DFT results

compound & system & theory & remark & radial force constant k$_r$ between F and each of its 4 nearest Ge neighbours [eV/Å²] & F–Ge stretching force constant for the 5th to 10th nearest Ge atoms [eV/Å²] \\
\hline
diamond-cubic germanium & $\mathrm{F_{i}}$, charge -1 & PBEsol & the host's gap nearly or wholly closes in this functional & -0.3 & 0.6 \\